Calculated properties

MnFe$_2$Co$_3$ in P4/mmm, biaxially strained by +2.4% in the (110) plane; MACE-MPA-0 (machine-learned potential); lowest zone-center optical phonon frequency (negative if imaginary) 129.1 cm-1
Sr2AsBr in R-3m, +3.6% biaxial strain in the (0001) plane; PBEsol; total energy per atom referenced to zero strain 15.49 meV per atom; average in-plane normal stress (+ tensile, − compressive) 2.077 GPa
Be$_2$CdPbSe$_4$ in I$\bar{4}$; r2SCAN; average volume per atom 24 Å^3/atom
MoCrB2 in Amm2; OFR2; average volume per atom 9 Å^3/atom
Heusler HfPd$_2$Al; HSE06 (remark: doubtful: it includes the strain energy of another functional's geometry); ΔE$_f$ -1.0 eV/atom
ScNbMoGa in P4mm, biaxially strained by +0.5% in the (110) plane; HSE06; average volume per atom 18 Å^3/atom
TiRhAu in C2/c, in the TiRhCu lattice; SG4; near-Fermi-level density of states (DOS, window half-width ≈ 0.2 eV) 0.481 states/eV per atom
Hf$_4$CuZnN$_2$ in P$\bar{6}$m2; HSE06 (remark: doubtful: the k-mesh, or the interpolation on it, may be too coarse); near-Fermi-level density of states (DOS, window half-width ≈ 0.2 eV) 0.414 states/eV per atom
TiVRu$_2$Si$_4$ in P4/mmm; TASK (remark: doubtful: the cells may be in different spin or electronic states, so their differences needn't come from the stated change); near-Fermi-level density of states (DOS, window half-width ≈ 0.2 eV) 0.501 states/eV per atom
Sc$_2$InN$_3$ in Immm, ε_[100] = +1%, uniaxial; PET-OMAD-S (machine-learned potential); total energy per atom referenced to zero strain 1.184 meV per atom; uniaxial stress σ (positive in tension) 3.247 GPa
SrPbFeNbO6 in F-43m; r2SCAN (remark: not the ground state); ΔE$_f$ -2.4 eV/atom
Sn3S5Te in P3m1; r2SCAN+rVV10; density ρ 4.840 g/cm³; mean NN distance 2.623 Å; length of lattice vector a 3.722 Å; lattice parameter c 18.41 Å; average Sn-site bond length (first coordination sphere) 2.590 Å
Fr$_2$Ga$_2$P$_2$O in C2/m; r2SCAN+D3(BJ); average volume per atom 25 Å^3/atom
WPtAu in P4/nmm; MACE-MPA-0 (machine-learned potential); lowest zone-center optical phonon frequency (negative if imaginary) 28.32 cm-1
Sr$_4$PbSe$_5$ in I4/m, in the Sr$_4$PbS$_5$ lattice; HSE06; theoretical lowest direct bandgap 2.683 eV
EuRhGa in P4/nmm; MACE-MPA-0 (machine-learned potential); ΔE$_f$ -0.7 eV/atom